Sn<sub>5</sub>Si<sub>3</sub> (P3m1) was studied in PW91, where its calculated band-gap energy equals 0.00 eV. La2AlLuO6 (P3m1) was studied in HSE06@PBE, where its calculated band-gap energy equals 3.96 eV. HgZn<sub>3</sub>S<sub>3</sub>Se (P3m1) was studied in DFT (LDA), where its calculated band-gap energy equals 0.56 eV. Within DFT (r2SCAN), Pb<sub>3</sub>S<sub>2</sub>Se (I4/mmm) is found to have a calculated band-gap energy of 0.62 eV. Within PBEsol+D3, InGaAlAs<sub>3</sub> (Cm) (+0.5% [001] uniaxial strain) is found to have a calculated band-gap energy of 0.65 eV. LiSbNF (R3m) was studied in PBE0@PBE, where its calculated band-gap energy equals 3.03 eV. Cu<sub>2</sub>ZnPbS<sub>4</sub> (I-42m) was studied in DFT (LDA), where its calculated band-gap energy equals 0.00 eV. Within DFT (LDA), TiVMnFe (P4mm) is found to have a calculated band-gap energy of 0.00 eV. Within GW (G0W0@PBE), InAlN<sub>2</sub> (P3m1) ((0001) biaxial strain, ε<sub>∥</sub> = +2%, ε<sub>⊥</sub> = 0) is found to have a calculated band-gap energy of 1.61 eV. In the lab, Al0.5In0.5N (alloy, wurtzite, P63mc) shows an optical gap of 2.56 eV (film, sputtered on sapphire, degenerate n-type 10^20-10^21 cm-3, Burstein-Moss shifted). 2H-CuAlO2 (P63/mmc) was studied in hybrid DFT (HSE06), where its calculated band-gap energy equals 3.55 eV. TiS<sub>2</sub> (P-3m1) (biaxially strained by +1% in the (0001) plane) was studied in r2SCAN+rVV10, where its calculated band-gap energy equals 0.25 eV. Measurements on unstrained TiS2 (CdI2 type, P-3m1) find a band gap of 0.3 eV (single crystal). MnFe<sub>2</sub>Pd<sub>4</sub>Pt<sub>5</sub> (Pmm2) was studied in revPBE, where its calculated band-gap energy equals 0.00 eV. Within DFT-PBE, B<sub>3</sub>P<sub>2</sub>Sb (Imm2) is found to have a calculated band-gap energy of 0.56 eV. Within HSE06@PBE, Y<sub>2</sub>NF<sub>2</sub>Br (P-6m2) is found to have a calculated band-gap energy of 4.08 eV. Within DFT (LDA), a two-dimensional structure of SnPtSe<sub>4</sub> (uniaxial strain of +2.4% in the sheet plane, transverse to the shortest primitive vector) is found to have a calculated band-gap energy of 0.72 eV. AlTaO<sub>4</sub> (Cmmm) (+1.8% [100]/[001] shear strain) was studied in GLLB-SC, where its calculated band-gap energy equals 4.11 eV. K<sub>2</sub>HgBiF<sub>6</sub> (Fm-3m) (in the unit cell of Rb<sub>2</sub>HgBiF<sub>6</sub>) was studied in WC, where its calculated band-gap energy equals 0.00 eV. ScSb<sub>3</sub>Se<sub>4</sub>Te<sub>2</sub> (R3m) ((0001) biaxial strain, ε<sub>∥</sub> = +1%, ε<sub>⊥</sub> = 0) was studied in DFT (LDA), where its calculated band-gap energy equals 0.50 eV. CaAgOF (P4/nmm) was studied in PBE0@PBE, where its calculated band-gap energy equals 2.17 eV. InGaS2 (P-6m2) (+1.5% uniaxial strain along [0001]) was studied in HSE06@PBE, where its calculated band-gap energy equals 1.92 eV. ice VIII (H<sub>2</sub>O) (biaxially strained by -0.5% in the (001) plane) was studied in HSE06@PBE, where its calculated band-gap energy equals 7.31 eV. In experiments on unstrained H2O (ice, P63/mmc), the optical gap is 7.4 eV (ultraviolet absorption edge). Within DFT-PBEsol, a two-dimensional structure of Nb<sub>2</sub>MoReSeS<sub>7</sub> is found to have a calculated band-gap energy of 0.00 eV. K6NI3 (Fm-3m) was studied in hybrid DFT (HSE06), where its calculated band-gap energy equals 0.63 eV. Within HSE06@PBE, rock-salt NaF is found to have a calculated band-gap energy of 8.51 eV. Measurements on it find a band gap of 11.5 eV.